* SmInS$_3$ [Pmc2$_1$]: r²SCAN+rVV10 formation energy -1.59 eV atom⁻¹
* kagome-staircase Ni$_3$V$_2$O$_8$: r²SCAN formation energy -1.97 eV atom⁻¹
* Ga4Sb2S9 [P-3c1]: HSE formation energy -0.38 eV atom⁻¹
* CaSnGeO5 [P-1]: r²SCAN formation energy -2.30 eV atom⁻¹